Calculated properties

the relaxation of a second structure type (r2SCAN+rVV10) predicts that KGaTe2 (I-42d) has a DFT band gap change on transformation to the α-NaFeO2-type structure of -1.76 eV and a V(α-NaFeO2 type)/V(original phase) − 1 of -13.1 %.

the relaxation of a second structure type (r2SCAN) predicts that chalcopyrite copper indium diselenide has a DFT band gap change on transformation to the α-NaFeO2-type structure of 0.00 eV and a V(α-NaFeO2 type)/V(original phase) − 1 of -17.6 %.